orthorhombic Al4 Ir1 Ni2 Pt1 (Pmm2, orthorhombic)
functional: WC
DOS near EF (about ±0.2 eV): 0.342 states/eV per atom

Ti5Mo4Ir (P4/mmm)
functional: DFT (LDA)
DOS near EF (about ±0.2 eV): 1.230 states/eV per atom

tetragonal Ni4 Ta3 (I4/mmm, tetragonal)
functional: DFT-HSE06
DOS near EF (about ±0.2 eV): 0.343 states/eV per atom

monoclinic Ag1 Cu4 Ru3 (Cm, monoclinic), in the unit cell of Co3AgCu4
functional: SOGGA
DOS near EF (about ±0.2 eV): 0.912 states/eV per atom

monoclinic Au1 Mn1 S2 (P2/c, monoclinic)
functional: DFT (LDA)
DOS near EF (about ±0.2 eV): 0.377 states/eV per atom
spin polarisation of the electronic states near the Fermi level: -80.55 %
largest local spin magnetic moment μ_spin: 1.929 μB

orthorhombic Ru3 Si3 W1 Zr2 (Amm2, orthorhombic)
functional: OFR2
DOS near EF (about ±0.2 eV): 0.569 states/eV per atom

tetragonal Nb3 S2 (I4/mmm, tetragonal)
functional: vdW-DF2
DOS near EF (about ±0.2 eV): 0.466 states/eV per atom
VRH shear modulus G: 36.82 GPa
modulus of elasticity (Hill average): 92.53 GPa
elastic stiffness coefficient c11: 257.7 GPa
elastic stiffness coefficient c12: 78.93 GPa
elastic stiffness coefficient c13: 13.12 GPa

RuO2 (P42/mnm), +4.5% shear strain between [110] and [001]
functional: TPSS
DOS near EF (about ±0.2 eV): 0.535 states/eV per atom

PuOs2Ge2 (I4/mmm)
functional: DFT-r2SCAN
DOS near EF (about ±0.2 eV): 0.768 states/eV per atom
spin polarisation of the electronic states near the Fermi level: 22.92 %
largest local spin magnetic moment μ_spin: 5.132 μB

MgCoIrSn (F-43m), on the lattice of MgRuIrSn
functional: DFT-PBEsol
DOS near EF (about ±0.2 eV): 0.485 states/eV per atom
average band velocity magnitude at EF: 4.043 10⁵ m/s
spin polarisation of the electronic states near the Fermi level: 43.20 %
VRH shear modulus G: 41.74 GPa
modulus of elasticity (Hill average): 113.6 GPa
elastic stiffness coefficient c11: 152.7 GPa

trigonal Al2 Fe7 (P-3m1, trigonal), 10 GPa
functional: OFR2
DOS near EF (about ±0.2 eV): 0.749 states/eV per atom
spin polarisation of the electronic states near the Fermi level: -20.70 %
largest local spin magnetic moment μ_spin: 2.256 μB

Au5Sn (R32), +3% biaxial strain in the (0001) plane, other dimensions held
functional: optB88-vdW
remark: doubtful: the k-mesh, or the interpolation on it, may be too coarse
DOS near EF (about ±0.2 eV): 0.324 states/eV per atom

CrRuTe (Cmcm), at 4 GPa
functional: vdW-DF3-opt1
DOS near EF (about ±0.2 eV): 1.065 states/eV per atom

rhombohedral Mn1 Nb1 O3 (R-3c, rhombohedral), spin-paired calculation
functional: DFT-r2SCAN
DOS near EF (about ±0.2 eV): 1.315 states/eV per atom
ΔE vs. FM start: 3883 meV per Mn atom

monoclinic P4 V1 (C2/c, monoclinic), (100) biaxial strain, ε = +1.5%
functional: TM
DOS near EF (about ±0.2 eV): 0.495 states/eV per atom

VCo3 (Pm-3m), +1% biaxial strain in the (111) plane
functional: DFT (LDA)
DOS near EF (about ±0.2 eV): 0.813 states/eV per atom
average band velocity magnitude at EF: 2.912 10⁵ m/s
E_strained − E_unstrained: 4.338 meV atom⁻¹
mean biaxial stress (tension positive): 6.468 GPa